Computed values

According to HSE06, an Al substitutional on Ir in CuAu-type NbIr (1 of 16 replaced) has a density of states within about 0.4 eV of the Fermi level of 0.571 states/eV per atom.
At the PBEsol level, a Ru substitutional on Ir in HfMnIr2 in Fm-3m (1 of 16 replaced) shows a density of states within about 0.4 eV of the Fermi level of 0.376 states/eV per atom, a spin polarisation near the Fermi level of 33.87 %, a net spin moment of the cell of 39.09 μB and a largest spin moment on one atom of 3.872 μB.